Calculated properties

rev-vdW-DF2 gives TaNbVN3 [P3m1] (+1.5% biaxial strain in the (0001) plane) a volume of 10.4 Å³/atom.

r2SCAN meta-GGA predicts that CoAsO₄ [P2/m] has a calculated bandgap energy of 1.84 eV.

PET-MAD-S 1.6 (machine-learned potential) gives Pb₂NaYS₄ [P2/m] (remark: without LO-TO splitting) a highest-frequency Γ mode without LO–TO splitting of 276 cm⁻¹.

PBEsol+U+SOC gives NiCa₂N₂ [I4/mmm] a highest spin magnetic moment among all atomic sites of 1.242 μ_B and a maximum absolute site-resolved orbital moment m_orb of 0.138 μ_B.